Computed values

Rh<sub>3</sub>P<sub>3</sub>ICl<sub>5</sub> (space group #157)
functional: HSE06+D3(BJ)
calculated band gap: 2.39 eV

CoPtGeSi (space group #26)
functional: TPSS
remark: doubtful: it includes the strain energy of another functional's geometry
energy of formation: -0.49 eV per atom

TiN<sub>2</sub>O<sub>6</sub>F<sub>2</sub> (space group #147)
functional: MS1
remark: doubtful
hole mass (harmonic mean over directions): 2.265 m_e

ordered Cs₁.₅RbLi₀.₅Sb (space group R3̄m, No. 166)
functional: r2SCAN
energy of formation: -0.59 eV per atom